Calculated properties

BiCdSrH (P3m1) by r²SCAN -> magnetic moment 0.0 Bohr magnetons per atom
ZnSrSi2 (Cmcm) by GGA-PBEsol -> electrical resistivity at 300 K 31 μΩ-cm
Pb2Au (Fm-3m) by r²SCAN -> ρ 11.98 g/cm^3, cohesive energy 3.07 eV/atom, density of states at the Fermi energy 0.65 per eV per atom
MgCu2GeSe4 (I-4) by r2SCAN+rVV10 -> ρ 5.02 g/cm^3, energy above the convex hull of competing phases 32 meV atom⁻¹, cohesive energy 3.68 eV/atom
CdMgSi2Se6 (C2) by r²SCAN -> formation enthalpy -0.7 eV/atom
NbCu3Se3S (R3m) by r²SCAN -> ρ 5.18 g/cm^3, energy above the convex hull of competing phases -1 meV atom⁻¹, cohesive energy 4.22 eV/atom
δ-Al3Pd2 by optB86b-vdW -> magnetic moment 0.0 Bohr magnetons per atom
MoTe2O7 (P2_1/c) by r²SCAN -> magnetic moment 0.0 Bohr magnetons per atom
KHCO2 (Cmcm) by r²SCAN -> ε∞ 2.18, lowest optical phonon frequency at Γ 75 cm-1, frequency of the highest optical mode at the Γ point (LO–TO splitting included) 2931 cm-1
WI4F2 (C2/m), spin-paired calculation by rev-vdW-DF2 -> ρ 5.80 g/cm^3, density of states at the Fermi energy 0.085 per eV per atom
NO2Br (Pmmn) by r2SCAN+D4 -> average volume per atom 20 Å3/atom
TlSbO3 (R-3) by HSE -> calculated VBM–CBM gap 3.2 eV
Ga2S3 (Imm2) by r2SCAN, of the electrons alone, at long wavelengths -> refraction index 2.339, optical anisotropy Δn 0.055 [experimental value: Ga2S3 (β, monoclinic, Cc): size of the birefringence 0.0239 (single crystal)]
SeO2 (Pnma) by HSE -> calculated smallest direct gap 5.22 eV
Ga2GeSiS2 (P2_1/m) by HSE -> magnetic moment 0.0 Bohr magnetons per atom
ZrBaN2 (P4/nmm) by r²SCAN -> low-frequency dielectric constant 30